## Zr₄TiSn₃O₁₆ [Pmm2, #25]
rigid-ion Morse (force field) results
remark: doubtful: the cell and its end members may not have kept one structure
energy of mixing from ZrTiO4 and ZrSnO4 in the Pmma structure: -1.360 meV/atom

## Zr₂TiSnO₈ [Pmma, #51]
r2SCAN meta-GGA results
remark: doubtful: the cell and its end members may not have kept one structure
energy of mixing from ZrTiO4 and ZrSnO4 in the Pmma structure: -1.342 meV/atom